Simulation summary

[TASK on r²SCAN+rVV10 geometries] parallel-plate capacitor of wurtzite-type AlN(0001) with both W(110) plates grounded, 10 cation planes thick, bcc W strained to fit the film, abrupt single-domain model (remark: the same calculation in r2SCAN+rVV10 missed its lab check; includes any change in the interface's bonding): electron barrier with polarization pointing away from the electrode minus that with it pointing toward the electrode = -0.92 eV
[r²SCAN+rVV10] polar tetragonal (P4mm) BaTiO₃(001) slab between the (001) faces of two short-circuited rhodium electrodes, 17 cation planes thick, ending in BaO, fcc Rh strained to fit the film, abrupt single-domain model (remark: this method missed its lab check; includes any change in the interface's bonding): electron barrier with polarization pointing away from the electrode minus that with it pointing toward the electrode = -0.38 eV, ΔφBn on switching P from pointing toward the electrode to pointing away from it, scaled to the thick-film limit = -0.34 eV, screening length λ_eff = -0.044 Å
[RPBE on r²SCAN+rVV10 geometries] NbN/Zn₀.₆₇Mg₀.₃₃O/NbN stack in short circuit ((0001)-oriented wurtzite film, N-terminated (111) electrodes), 8 cation planes thick, ordered alloy with zigzag chains of the rarer cation, rock-salt NbN strained to fit the film, abrupt single-domain model (remark: the same calculation in r2SCAN+rVV10 missed its lab check; an electrode reconstructed; a band edge is near the Fermi level in r2SCAN+rVV10, so carriers may spill into the film; includes any change in the interface's bonding): electron barrier with polarization pointing away from the electrode minus that with it pointing toward the electrode = -0.17 eV
[PBEsol with a finer k-mesh on r²SCAN+rVV10 geometries] t-BaTiO₃(001) (space group P4mm) between Co-terminated CoAl(001) electrodes in short circuit, 16 cation planes thick, ending in TiO2 below and BaO above, CsCl-type CoAl strained to fit the film, abrupt single-domain model, at the bottom electrode (remark: the same calculation in r2SCAN+rVV10 missed its lab check; carriers spilled into the film in r2SCAN+rVV10, so barriers and fields reflect a pinned band edge, not the interface; sensitive to spin; includes any change in the interface's bonding): electron barrier with polarization pointing away from the electrode minus that with it pointing toward the electrode = 0.50 eV
[PBEsol with a finer k-mesh on r²SCAN+rVV10 geometries] TiN/Zn₀.₆₇Mg₀.₃₃O/TiN stack in short circuit ((0001)-oriented wurtzite film, Ti-terminated (111) electrodes), 8 cation planes thick, ordered alloy with zigzag chains of the rarer cation, rock-salt TiN strained to fit the film, single domain (remark: the same calculation in r2SCAN+rVV10 missed its lab check; the electrode is strained by up to 6.1%; an interface reacted; carriers spilled into the film in r2SCAN+rVV10, so barriers and fields reflect a pinned band edge, not the interface; includes any change in the interface's bonding): electron barrier with polarization pointing away from the electrode minus that with it pointing toward the electrode = -1.31 eV
[r²SCAN+rVV10] parallel-plate capacitor of wurtzite-type AlN(0001) with both Mo(111) plates grounded, 8 cation planes thick, bcc Mo strained to fit the film, abrupt single-domain model (remark: this method missed its lab check; an electrode reconstructed; includes any change in the interface's bonding): electron barrier with polarization pointing away from the electrode minus that with it pointing toward the electrode = 0.03 eV, ΔφBn on switching P from pointing toward the electrode to pointing away from it, scaled to the thick-film limit = 0.03 eV, screening length λ_eff = 0.001 Å
[TASK on r²SCAN+rVV10 geometries] polar tetragonal (P4mm) KNbO₃(001) slab between the (001) faces of two short-circuited aluminum electrodes, 17 cation planes thick, ending in KO, fcc Al strained to fit the film, abrupt single-domain model (remark: the same calculation in r2SCAN+rVV10 missed its lab check; an electrode reconstructed; sensitive to the k-mesh; carriers spilled into the film in r2SCAN+rVV10, so barriers and fields reflect a pinned band edge, not the interface; includes any change in the interface's bonding): electron barrier with polarization pointing away from the electrode minus that with it pointing toward the electrode = 0.27 eV
[PBEsol on r²SCAN+rVV10 geometries] a shorted capacitor of tetragonal (P4mm) PbTiO3 (001) between VN(001) electrodes, 17 cation planes thick, ending in PbO, rock-salt VN strained to fit the film, abrupt single-domain model (remark: the same calculation in r2SCAN+rVV10 missed its lab check; the electrode is strained by up to 5.3%; carriers spilled into the film in r2SCAN+rVV10, so barriers and fields reflect a pinned band edge, not the interface; includes any change in the interface's bonding): electron barrier with polarization pointing away from the electrode minus that with it pointing toward the electrode = -0.07 eV
[RPBE on r²SCAN+rVV10 geometries] shorted FeCAP made of (111)-oriented Pca21 Hf₀.₅Zr₀.₅O₂ and Ru(0001) electrodes, 6 cation planes thick, ordered alloy, hcp Ru strained to fit the film, abrupt single-domain model, polarization counted from cubic fluorite, with Nb in place of all the outermost cations and 1/2 O added for each outermost cation at its top interface, at the top electrode (remark: the same calculation in r2SCAN+rVV10 missed its lab check; includes any change in the interface's bonding): electron barrier with polarization pointing away from the electrode minus that with it pointing toward the electrode = -0.32 eV
[RPBE on r²SCAN+rVV10 geometries] ferroelectric o-phase (Pca21) Hf₀.₅Zr₀.₅O₂ (001) layer between two grounded Ta-terminated TaN (111) contacts, 8 cation planes thick, ordered alloy, rock-salt TaN strained to fit the film, abrupt single-domain model, polarization counted from cubic fluorite (remark: the same calculation in r2SCAN+rVV10 missed its lab check; an electrode reconstructed; includes any change in the interface's bonding): electron barrier with polarization pointing away from the electrode minus that with it pointing toward the electrode = -0.60 eV
[spin-polarized r²SCAN+rVV10 on geometries relaxed without spin] shorted BaTiO₃ FeCAP (P4mm phase, (001) orientation) with SrO-terminated SrRuO₃(001) on both sides, 17 cation planes thick, ending in TiO2, at -2.2% biaxial strain, cubic perovskite SrRuO3 strained to fit the film, abrupt single-domain model (remark: the same calculation in r2SCAN+rVV10 missed its lab check; sensitive to spin; a band edge is near the Fermi level in r2SCAN+rVV10, so carriers may spill into the film; includes any change in the interface's bonding): electron barrier with polarization pointing away from the electrode minus that with it pointing toward the electrode = 1.11 eV
[RPBE on r²SCAN+rVV10 geometries] shorted FeCAP made of (001)-oriented Pca21 Hf₀.₅Zr₀.₅O₂ and Mo(110) electrodes, 8 cation planes thick, ordered alloy, bcc Mo strained to fit the film, abrupt single-domain model, polarization counted from cubic fluorite, with 1/2 O added for each outermost cation at its top interface, at the bottom electrode (remark: the same calculation in r2SCAN+rVV10 missed its lab check; includes any change in the interface's bonding): electron barrier with polarization pointing away from the electrode minus that with it pointing toward the electrode = 0.19 eV